According to PBEsol, a thin (100)-oriented layer of ordered TiSi0.5Ge0.5 (~7 Å thick, indexed on the ordered crystal's axes) has a calculated band gap of 0.00 eV.
According to HSEsol, Rb2HfI6 [Fm-3m] has a calculated band gap of 3.04 eV.
At the PBE level, monoclinic ordered Pd3PtGe0.5Si3.5 [Pm, monoclinic] shows a calculated band gap of 0.00 eV.
According to RPBE, a 2D sheet of ZrTeSe has a calculated band gap of 0.00 eV.
At the PBE+D3(BJ) level, a 2D sheet of orthorhombic ordered Sb2Se1.5Te1.5 [Pmn21, orthorhombic] (2L) shows a calculated band gap of 0.36 eV. In the lab, bulk Sb2Se1.5Te1.5 (alloy) shows an optical gap of 0.09 eV (optical properties).
According to r²SCAN+rVV10, the (11-20) facet of rhombohedral ordered Cd0.4Hg0.2Zn0.4S [R3m, rhombohedral] (8.0 Å thick film) has a calculated band gap of 1.98 eV.
According to LDA, the (10-11) facet of hexagonal VTa2N3 [P-62m, hexagonal] (7.2 Å thick film) has a calculated band gap of 0.00 eV.
At the PBEsol level, Zr3Cu2Pd2Si2 [Amm2] shows a calculated band gap of 0.00 eV.